Computed values

We ran rigid-ion Morse (force field) on Zr₃GeO₈ (Immm, no. 71) and found that its minimum optical phonon frequency ω_min at the Γ point (imaginary modes negative) is 132.0 1/cm.

When In₅GaN₆ (Cm, no. 8) is calculated with SevenNet-l3i5 (machine-learned potential), the minimum optical phonon frequency ω_min at the Γ point (imaginary modes negative) is 86.92 1/cm.

When a sheet of HfSe₂ (uniaxially strained in-plane by +2.4%, normal to a shortest lattice vector, remaining dimensions unchanged) is calculated with PBEsol, the minimum optical phonon frequency ω_min at the Γ point (imaginary modes negative) is 96.07 1/cm.

When MgCdZn4O6 (Cm) is calculated with SevenNet-l3i5+D3(BJ) (machine-learned potential), the minimum optical phonon frequency ω_min at the Γ point (imaginary modes negative) is 55.34 1/cm.

When cubic Rb₂S (-3% isotropic strain within the (001) plane) is calculated with LDA, the minimum optical phonon frequency ω_min at the Γ point (imaginary modes negative) is 85.44 1/cm and the average high-frequency dielectric constant is 3.417.

When HfTi₃Si₃Ge (Pm, no. 6) is calculated with PET-OMAD-S (machine-learned potential), the minimum optical phonon frequency ω_min at the Γ point (imaginary modes negative) is 122.6 1/cm.

When ordered GeSe₀.₅Te₀.₅ (P4/mmm, no. 123) (at p = 0.5 GPa) is calculated with PBEsol, the minimum optical phonon frequency ω_min at the Γ point (imaginary modes negative) is -97.20 1/cm.

We ran PBE+D3(BJ) on ZrCl₄ (P2/c, no. 13) (-1.2% isotropic strain within the (010) plane) and found that its minimum optical phonon frequency ω_min at the Γ point (imaginary modes negative) is 45.29 1/cm, its average high-frequency dielectric constant is 3.421 and its orientationally averaged refractive index in the long-wavelength limit is 1.850.

We ran MACE-MPA-0 (machine-learned potential) on Hf2Fe4InAs (R-3m) and found that its minimum optical phonon frequency ω_min at the Γ point (imaginary modes negative) is 78.03 1/cm.

When Ta₂Nb₄C₃ (Cm, no. 8) is calculated with MACE-MPA-0 (machine-learned potential), the minimum optical phonon frequency ω_min at the Γ point (imaginary modes negative) is 114.8 1/cm.

We ran r²SCAN on ZrCoP (F-43m, no. 216) and found that its minimum optical phonon frequency ω_min at the Γ point (imaginary modes negative) is 259.4 1/cm.

We ran PET-MAD-S 1.6 (machine-learned potential) on Sn6S3SeTe2 (C2/m) and found that its minimum optical phonon frequency ω_min at the Γ point (imaginary modes negative) is -68.93 1/cm.

We ran PET-OMat-S (machine-learned potential) on B2 FeAl (+1.6% biaxial strain in (001), no Poisson relaxation) and found that its minimum optical phonon frequency ω_min at the Γ point (imaginary modes negative) is 319.6 1/cm.

We ran Stillinger-Weber (force field) on HgZnSTe (Pmm2) (+1.6% biaxial strain in the (001) plane) and found that its minimum optical phonon frequency ω_min at the Γ point (imaginary modes negative) is 84.07 1/cm.

We ran MACE-MPA-0 (machine-learned potential) on FeRu (P4/mmm, no. 123) and found that its minimum optical phonon frequency ω_min at the Γ point (imaginary modes negative) is 148.2 1/cm.

We ran PBE on galena (PbS) (Fm-3m, no. 225) ([110] axis strained by +4.5%, remaining dimensions unchanged) and found that its minimum optical phonon frequency ω_min at the Γ point (imaginary modes negative) is -74.43 1/cm.

We ran PET-OMAD-S (machine-learned potential) on NaBiS2 (R-3m) and found that its minimum optical phonon frequency ω_min at the Γ point (imaginary modes negative) is 92.73 1/cm.

When Li₂BiNbO₆ (R-3, no. 148) is calculated with PBE, the minimum optical phonon frequency ω_min at the Γ point (imaginary modes negative) is 112.7 1/cm.

We ran rev-vdW-DF2 on tetragonal PbTiO₃ and found that its minimum optical phonon frequency ω_min at the Γ point (imaginary modes negative) is 89.19 1/cm.

When wurtzite InN (P63mc) (+1.5% biaxial strain in the (0001) plane) is calculated with GFN1-xTB (tight binding), the minimum optical phonon frequency ω_min at the Γ point (imaginary modes negative) is 67.53 1/cm.

When Zr₅NbC₃N₃ (P3m1, no. 156) is calculated with MACE-MPA-0 (machine-learned potential), the minimum optical phonon frequency ω_min at the Γ point (imaginary modes negative) is 80.99 1/cm.

We ran PBEsol on FePd (P6₃/mmc, no. 194) and found that its minimum optical phonon frequency ω_min at the Γ point (imaginary modes negative) is 72.59 1/cm.

When Ti₃Mn (Pm-3m, no. 221) is calculated with PBEsol, the minimum optical phonon frequency ω_min at the Γ point (imaginary modes negative) is 119.5 1/cm.

We ran PBE on Cd₂ZnS₂Se (P3m1, no. 156) (uniaxial [11-20] strain of +1.2%) and found that its minimum optical phonon frequency ω_min at the Γ point (imaginary modes negative) is 39.73 1/cm.